Within r2SCAN, As substituting for Ge in Y4Ge3 in I-43d (16.7% As) is found to have a density of states within about 0.4 eV of the Fermi level of 0.601 states/eV per atom. CsKCl2 in P4/mmm was studied in PBE+D3(BJ), where its volume equals 31.9 Å³/atom. Within PBE+D3(BJ), BiSbTe3 in C2/m, monoclinic is found to have a volume of 32.4 Å³/atom. Within PBE, Ca_Sr (12-fold site) in Ba3Sr3Pb2O2 in P-4m2, tetragonal (16.7% Ca) is found to have a lattice constant a of 5.377 Å, a lattice constant c of 10.72 Å, a mean distance from the doped site to its 2 nearest neighbours of 2.522 Å and a change in volume per atom of -1.067 %. Within r2SCAN, the (001) surface of rock salt magnesia (6.3 Å film) is found to have a mean distance to the nearest neighbour of 2.088 Å, a distance between the film's outermost nuclei of 4.244 Å and a shortest distance between two atoms of 2.079 Å. Within HSE06@PBE, the (11-20) surface of BiYO3 in P3m1, trigonal (3.8 Å film) is found to have an ionization energy of 6.46 eV. V_Ti^{0} in HfTiN2 in P4/mmm, tetragonal (32-atom cell) was studied in r2SCAN, where its density of states within about 0.4 eV of the Fermi level equals 0.368 states/eV per atom. The (110) surface of thortveitite-type indium germanate (5.2 Å film) was studied in r2SCAN, where its ionization energy equals 7.76 eV. Within HSEsol, V_O^{0} (site 2 of 6) in Hf3ZrO8 in Amm2, orthorhombic (24-atom cell) is found to have a calculated widest gap near the Fermi level of 3.312 eV and a calculated gap between filled and empty levels of 2.046 eV. Within PBE+D3(BJ), the (110) surface of cubic BAs in F-43m (13.5 Å film) is found to have an electron affinity of 4.77 eV. Within HSE06, the (11-20) surface of Ga2AlAs3 in P3m1 (10.2 Å film) is found to have a calculated band gap of 1.45 eV. Within r2SCAN, V_Zn^{0} in BaMg2Zn2Si3 in P-4m2, tetragonal (32-atom cell) is found to have a density of states within about 0.4 eV of the Fermi level of 0.215 states/eV per atom. Within PBEsol, the (010) surface of NbMn in Cmmm (6.7 Å film) is found to have a surface energy of 2.26 J/m2. Within r2SCAN+rVV10, Pt4S3Se3Te2 in Pm, monoclinic is found to have a density of states within about 0.4 eV of the Fermi level of 0.208 states/eV per atom. TiWO5 in Pmn21 was studied in PBE, where its mean electron mass equals 0.84 m_e. Within PBE, FePCl in Pmn2_1, orthorhombic is found to have a lattice constant a of 3.301 Å, a lattice constant b of 5.173 Å, a lattice constant c of 5.443 Å, a density of 4.369 g/cm³, a mean distance to the nearest neighbour of 2.230 Å and a shortest distance between two atoms of 2.157 Å. Within PBE, Zn_Tl in LiCa2Tl in Fm-3m, cubic (1 in 8) (remark: doubtful: it includes the strain energy of another functional's geometry) is found to have a substitution energy of 0.80 eV. The (11-20) surface of AsP in R3m, rhombohedral (12.7 Å film) was studied in PBEsol, where its ionization energy equals 4.82 eV. Within PBE, Ga6P3Sb2As in C2, monoclinic is found to have an energy of formation of -0.27 eV/atom. PtCuAl4 in Cmme, orthorhombic was studied in EAM (force field) (remark: doubtful: it relaxed to a cell whose proportions differ from the given one's by over 8%), where its volume equals 16.4 Å³/atom. Li4Au2GaPb in R3m was studied in PBE, where its density of states within about 0.4 eV of the Fermi level equals 0.288 states/eV per atom. Within HSE06, the (11-20) surface of titania in P6_222, hexagonal (6.7 Å film) is found to have a calculated band gap of 4.26 eV. As measured, bulk TiO2 (anatase, I41/amd) has a band gap of 3.3 eV. Within PET-OMat-S+D3(BJ) (machine-learned potential), Hf2ZrPtS8 in P-1, triclinic is found to have a bulk modulus of 46 GPa. TaNbO5 in Pm, monoclinic was studied in vdW-DF-C09, where its calculated widest gap near the Fermi level equals 1.573 eV and its calculated gap between filled and empty levels equals 1.573 eV.